crystal & case & method & remark & result \\
\hline
amorphous In-Ga-Zn-O (In:Ga:Zn = 1:4:1) & O atom (bonded to 2 Ga and 2 Zn at 1.86 to 2.14 Å), defect-free, melt-quenched sample 6 & LAK on r²SCAN geometries & such values missed their lab check; a learned potential made the glass & ¹⁷O quadrupolar coupling constant C_Q 3.07 MHz \\
the second intermediate in the aqueous cleavage of the Si-Si bond of Si(SiH3)(OH)2-SiH3 (a cluster model of silicon) by HF2⁻ & 2 further explicit waters, etchant at 1 mol/L, associative path; at this point: with the bond broken and a new group on the center & ωB97M-V/SMD//B3LYP-D4 & - & q_IAO(central Si) 1.58 e; leaving Si atom charge (IAO) -0.23 e; WBI of the newly formed Si–F bond 0.60 \\